DFT results

According to HSEsol, Re substituting for Mn in Y3Mn2Ni7 [C2/m] (1 in 6) has a N(E) within ~0.4 eV of EF of 0.414 states/eV per atom, a spin polarization ratio near the Fermi energy of -20.06 %, a M_tot per cell of 24.06 μ_B and a max. atomic spin moment ms of 3.839 μ_B. At the DFT-HSE06 level, Sc₄AsP₂S [No. 65] shows a N(E) within ~0.4 eV of EF of 0.201 states/eV per atom.